Calculated properties

LaMn3Ge2 (P63/mmc)
functional: DFT (PBEsol)
net magnetic moment: 0.87 μB per atom

ScAgZn2 (F-43m)
functional: r2SCAN meta-GGA
lattice constant a: 6.424 Å

TeP2O6ClF (P3)
functional: SevenNet-0+D3(BJ) (machine-learned potential)
volume: 17.4 Å³ per atom

Mo4GaGeC2 (P-6m2)
functional: DFT (PBEsol)
elastic constant C33: 332.3 GPa
elastic constant C44: 129.9 GPa
Poisson's ratio (Hill average): 0.300
longitudinal speed of sound in a polycrystal: 6.338 km/s
transverse speed of sound in a polycrystal: 3.385 km/s
elastic Debye temperature: 478.2 K

YZnNiGe2 (I-4m2), Zr substituting for Y, 1 in 5
functional: r²SCAN+SOC
remark: doubtful: it includes the strain energy of another functional's geometry
substitution energy: 1.19 eV

TaCo2Ni (I-4m2), (100) surface, 5.4 Å film
functional: DFT (PBEsol)
mean distance to the nearest neighbour: 2.478 Å
distance between the film's outermost nuclei: 3.643 Å
shortest distance between two atoms: 2.461 Å

YScAs2O8 (I-4m2), neutral As-on-Sc antisite, 48-atom cell, from the pure elements
functional: MACE-MPA-0+D3(BJ) (machine-learned potential)
formation energy: 7.77 eV

MoW2O8 (Amm2), vanadium-on-W substitution (7-fold site), 1 in 6
functional: DFT (PBEsol)
substitution energy: -0.52 eV